| Crystal | Case | Functional | Remark | Result |
|---|---|---|---|---|
| surface-bound SiCH₃ on silicon-terminated Mo₃Si(110) | - | rev-vdW-DF2 | - | shortest adsorbate-surface Si-Si bond length 2.47 Å; minimum bond length from adsorbed-species silicon to surface molybdenum 2.52 Å; intramolecular C–H bond length of the adsorbed species 1.10 Å; intramolecular C–Si bond length of the adsorbed species 1.88 Å |
| Si(100)-(2×1) surface with every surface dimer terminated by one Br per atom | etch step (*Si)2SiBr2 + Br(g) → (*Si)SiBr3 + *Si• (Br• breaking the Si-Si back bond; once the site has reacted with 1 Br2), in-plane supercell area: 1.18 nm2 | r2SCAN+rVV10 | includes the strain of a crowded layer; one ligand starts as a bridge to another atom; other bonds change too; the saddle covers only part of the step | Si-Br separation at the saddle point (bond formed in the reaction) 2.78 Å; Si–Si distance at the saddle point, bond broken by the reaction 2.37 Å; minimum possible magnitude of the TS imaginary frequency 172 cm-1 |
| As substituting for Si at the coincidence interface of tetragonal MoSi2(110) with β-Si3N4(0001) | most open Si site, solute density 1/0.53 nm⁻², coincidence cell 3:1, twist 29.9°, ε(Si₃N₄) = 3.1%, 2.8% | r²SCAN | not checked against measurements; an idealized interface, with no sites tried inside the Si3N4 | segregation energy from substitutional solution in the MoSi₂ bulk (negative when the solute is bound) -0.94 eV |
| InGaZnO₄ in the amorphous state | O atom (bonded to 2 Ga and 1 Zn at 1.82 to 2.00 Å), undefected host, quenched structure no. 2 | r²SCAN | such values missed their lab check; a learned potential made the glass | nuclear quadrupole coupling constant C_Q of ¹⁷O 4.26 MHz; electric field gradient asymmetry parameter 0.58 |
| V_O–Cl complex near the a-Al₂O₃/bixbyite In₂O₃(001) interface | at a depth of 2.4 Å from interface 1 in bixbyite In₂O₃ | HISS | one site in one model; not checked against measurements | energy of the passivation reaction (products minus reactants), with the atomic chemical potential set by Cl₂ molecules and EF at the centre of the gap of bixbyite In₂O₃ -0.15 eV; passivation reaction energy (negative if exothermic) from HCl, releasing 1/2 H2 (Fermi level at mid-gap of bixbyite In2O3) 0.87 eV |
| bare W(110) | reaction HfCp2Cl2 → C10H9Cl2Hf* + H* (by C-H scission; HfCp2Cl2 = dichlorobis(cyclopentadienyl)hafnium) at a full inhibitor layer of (dimethylamino)trimethylsilane (bound by SiMe3(NMe2) → SiC5H14N* + ½ H2; 2.0 per nm²), 1.48 nm² cell, gas at 10 Pa | transition-state theory on r2SCAN+rVV10 | not checked against measurements; from a constrained structure, not a true saddle; the inhibitors move aside, over an unknown barrier; the top may be a constrained point on the way into the layer; with estimated vibrations | log10 of the net rate per site in s⁻¹ at 150 °C, ignoring competing reactions -3.2; log10 of the net rate per site in s⁻¹ at 250 °C, ignoring competing reactions -3.0; log10 of the net rate per site in s⁻¹ at 350 °C, ignoring competing reactions -2.8 |
| decomposition of adsorbed PF₃ to adsorbed PF₂ and adsorbed F on the silicon-terminated (101̄1) face of hexagonal MoSi₂ | - | rev-vdW-DF2 | this method missed its lab check | activation barrier relative to the adsorbed reactant 0.40 eV; apparent activation energy relative to the gas-phase reactant -0.67 eV |
| polar orthorhombic (Pca21) HfO₂ with Ca on 9.38% of the cation sites and compensating vacancies on 4.69% of the O sites | fully relaxed, single Hf₂₉Ca₃O₆₁ SQS | HSE06 | not checked against measurements; the polar phase is strongly distorted; a more distorted form of the stress-free polar phase is lower | average high-frequency dielectric constant ε∞ 4.24 |